We ran optB88-vdW//rev-vdW-DF2 on the reaction cod* → cyclo[CCH2CH2CHCHCH2CH2CH]* + H* on Rh(100) (cod: 1,5-cyclooctadiene) (remark: the same calculation in rev-vdW-DF2 missed its lab check) and found that its activation energy (E$_{a}$) relative to the adsorbed reactant state is 0.53 eV and its apparent activation energy relative to the gas-phase reactant is -1.75 eV. We ran RPBE//rev-vdW-DF2 on the reaction Ir(acac)(CO)2* → Ir(CH3C(O)CHC(CH2)O)(CO)2* + H* on Ir(100) (acac: acetylacetonate) (remark: it probably has a faster way to split) and found that its activation energy (E$_{a}$) relative to the adsorbed reactant state is 0.73 eV and its apparent activation energy relative to the gas-phase reactant is -0.31 eV. When the reaction Ru(cymene)(chd)* → Ru(cymene)* + chd* on Ru(10-15) precovered with 11.8 H per nm² (1.69 nm² cell, chd: 1,3-cyclohexadiene, cymene: p-cymene) is calculated with rev-vdW-DF2 (remark: this method missed its lab check on clean surfaces' barriers; an adsorbate's ring lies on the surface, and has nearly left its metal; an adsorbed state may be short-lived; it may split as it lands; the barrier may be far too high, as the path may not begin at the reactant's lowest pose), the activation energy (E$_{a}$) relative to the adsorbed reactant state is 0.31 eV.